Calculated properties

VLiNa2S2Se2 [P2] by vdW-DF2 => formation energy referenced to the Cmm2 phases of Li3VS2Se2 and Na3VS2Se2 -2.535 meV/atom